Simulation summary

ordered BiSeI$_{0.5}$Cl$_{0.5}$ in P3m1, No. 156, m/n superlattice, m = 1, n = 1 by HSE06+D3(BJ) → mean atomic volume 30 Å³/atom
tungsten carbide (W$_2$C$_3$) in Cmcm, No. 63 by PBEsol → mean atomic volume 9 Å³/atom